Calculated properties

α-cristobalite SiO2(101) with 4.9 single silanols per nm², etch step (*O)2SiF2 + HCOOH(g) → (*O)SiF2(OCHO) + *OH (HCOOH breaking the Si-O back bond; once the site has reacted with 1 HF), 1.63 nm² cell by RPBE//r2SCAN+rVV10 (remark: not checked against measurements) => E_ads of the reactant (negative if bound) -0.23 eV, ΔE (separated reactants → product) 0.78 eV, E(product) − E(separated reactants) at the best site found 0.47 eV
bare Mo(110), reaction TiCl4 → TiCl3* + Cl* (dissociative adsorption), 1.12 nm² cell by r2SCAN+rVV10 (remark: not checked against measurements) => reactant adsorption energy (negative if bound) -3.96 eV, E(product, best site found) − E(separated reactants) -3.95 eV
H/Si(001)-(2×1) with unrebonded SB-type steps, reaction SnCl4(g) + H* → SnCl3* + HCl(g) (exchange with a surface group; the two bonds swap partners) at a surface Si atom at a step's edge, 4.73 nm² cell by HSE06-D3(BJ)//r2SCAN+rVV10 with a CCSD(T) cluster correction (remark: not checked against measurements) => reactant adsorption energy (negative if bound) -0.47 eV, reaction energy ΔE, separated reactants → separated products -0.15 eV, reaction energy ΔE, separated reactants → adsorbed products (before desorption) -0.42 eV, desorption energy of the gas-phase product 0.27 eV
F/NH-terminated β-Si3N4(0001) (6.0 F/nm², 6.0 NH/nm²), ligand transfer F* + HCl → Cl* + HF, which hands Cl to a top Si atom (originally bonded to 3 N and 1 F), 1.50 nm² cell by rev-vdW-DF2//r2SCAN+rVV10 (remark: not checked against measurements) => reactant adsorption energy before reaction (negative means binding) -0.22 eV, overall reaction energy, separated reactants to separated products 0.58 eV, reaction energy before product desorption, relative to the separated reactants 0.37 eV, desorption energy of the volatile product 0.21 eV
Ge(111) with every top Ge atom bearing a single Cl, etch step (*Ge)3GeCl + HCl(g) → (*Ge)2GeCl2 + *GeH (HCl breaking the Ge-Ge back bond), 1.25 nm² cell by RPBE//r2SCAN+rVV10 (remark: not checked against measurements) => reactant adsorption energy before reaction (negative means binding) 0.05 eV, ΔE_rxn (separated reactants → product) 2.05 eV
2×1-reconstructed Si(001), otherwise H-terminated, reaction GeH4(g) → GeH3* + H* (dissociative adsorption) at the two atoms of one dimer (bare Ge and bare Ge), 2.36 nm² cell by r2SCAN+rVV10 (remark: not checked against measurements) => reactant adsorption energy (negative if bound) -0.33 eV, reaction energy ΔE, separated reactants → product -1.95 eV
α-phase Al2O3(0001) surface after hydroxylation, with an areal density of bridging OH of 15.3 nm⁻², reaction O-H* + SiPh(OMe)3 → O-SiPh(OMe)2* + MeOH (first ligand exchange), 1.37 nm² cell by RPBE//r2SCAN+rVV10 (remark: not checked against measurements) => reactant adsorption energy (negative if bound) 0.45 eV, reaction energy ΔE, separated reactants → separated products 0.74 eV, reaction energy from separated reactants to separated products, best site found 0.61 eV, reaction energy ΔE, separated reactants → adsorbed products (before desorption) 0.56 eV, desorption energy of the gas-phase product 0.17 eV
(000-1)-oriented 4H-SiC with an otherwise H-saturated surface, reaction H(g) + NH2* → NH* + H2(g) (abstraction by a radical) at a surface C atom, a neighbouring C bears H, 0.98 nm² cell by HSE06-D3(BJ)//r2SCAN+rVV10 with a CCSD(T) cluster correction (remark: not checked against measurements) => E_ads before reaction (negative = bound) 0.09 eV, overall reaction energy ΔE (isolated reactants → isolated products) -0.47 eV, ΔE (separated reactants → adsorbed products, before desorption) -0.55 eV, E_des of the gas-phase product 0.08 eV
hydroxylated bixbyite In2O3(111), with 3.4 bridging OH per nm², reaction O-H* + Sn(iPr)(NMe2)3 → O-Sn(iPr)(NMe2)2* + HNMe2 (first ligand exchange), 1.78 nm² cell by RPBE//r2SCAN+rVV10 (remark: not checked against measurements) => reactant adsorption energy (negative if bound) 0.72 eV, reaction energy ΔE, separated reactants → separated products 0.40 eV, reaction energy from separated reactants to separated products, best site found -0.03 eV, reaction energy ΔE, separated reactants → adsorbed products (before desorption) 0.70 eV, desorption energy of the gas-phase product -0.30 eV
bare amorphous InGaZnO4, etch step CH3Cl(g) → CH3 (on 1 O) + Cl (on 2 Zn) (CH3Cl breaking its C-Cl bond), 1.16 nm² cell by rev-vdW-DF2//r2SCAN+rVV10 (remark: not checked against measurements; one patch of a glass that a learned potential made) => reactant adsorption energy before reaction (negative means binding) -0.84 eV, ΔE_rxn (separated reactants → product) -2.02 eV
Ru(0001), with a quarter layer of O in hcp hollows (2×2), reaction Ru(EtCp)2 → Ru(EtCp)* + EtCp* (dissociative adsorption), 1.01 nm² cell by rev-vdW-DF2//r2SCAN+rVV10 (remark: not checked against measurements) => reactant adsorption energy (negative if bound) -1.25 eV, reaction energy ΔE, separated reactants → product -1.06 eV, E(product, best site found) − E(separated reactants) -1.47 eV
fluorinated monoclinic HfO2(-111) surface at a F coverage of 18.3 nm⁻², ligand transfer F* + AlCl(CH3)2 → CH3* + AlFCl(CH3), which hands CH3 to a top Hf atom (originally bonded to 5 F and 3 O), 1.31 nm² cell by ωB97M-V//r2SCAN+rVV10 (remark: not checked against measurements; the starting site has a lower form; the surface is metastable, as it has a lower form) => reactant adsorption energy before reaction (negative means binding) -1.49 eV
hydrogen-passivated silicon (001) 2×1 surface with one buried P atom just under the reaction site, reaction H(g) + H* → H2(g) (abstraction by a radical) at a surface Si atom, 2.36 nm² cell by RPBE//r2SCAN+rVV10 (remark: not checked against measurements) => reactant adsorption energy (negative if bound) 0.01 eV, reaction energy ΔE, separated reactants → separated products -2.41 eV, reaction energy ΔE, separated reactants → adsorbed products (before desorption) -2.34 eV, desorption energy of the gas-phase product -0.07 eV
bare GaAs(110), reaction Zn(CH3)2(g) → ZnCH3* + CH3* (dissociative adsorption; ZnCH3 goes to the As atom and CH3 to the Ga atom) at two bonded surface atoms (bare Ga and bare As), 1.35 nm² cell by rev-vdW-DF2//r2SCAN+rVV10 (remark: not checked against measurements) => reactant adsorption energy (negative if bound) -0.28 eV, reaction energy ΔE, separated reactants → product -1.08 eV
GaF3(01-12) at its fivefold site, ligand transfer F* + Hacac → acac* + HF, which hands acac to a top Ga atom (originally bonded to 5 F), 2.01 nm² cell by ωB97M-V//r2SCAN+rVV10 (remark: not checked against measurements) => reactant adsorption energy before reaction (negative means binding) -2.22 eV, overall reaction energy, separated reactants to separated products -1.21 eV, E_rxn for the most stable form of the surface found, isolated reactants to isolated products -1.33 eV